compound & system & method & remark & transition level above valence band of Si (0/-1) [eV] & transition level below conduction band of Si (0/-1) [eV] & transition level above valence band of amorphous SiO2 (0/-1) [eV] & transition level below conduction band of amorphous SiO2 (0/-1) [eV] & transition level above valence band of amorphous HfO2 (0/-1) [eV] & transition level below conduction band of amorphous HfO2 (0/-1) [eV] \\
\hline
Si vacancy near the interface of a HfO2/SiO2 stack on Si(110) & 6.5 Å into the Si from interface 1, the upper (110) face of Si against SiO2, at a site bonded to 4 Si & HSE06 hybrid DFT & one site in one model; a nearby site is lower; a lower state of another sort isn't counted; a broken-symmetry spin state; this method missed its lab check & 0.72 & 0.41 & 4.27 & 3.20 & 3.59 & 1.97 \\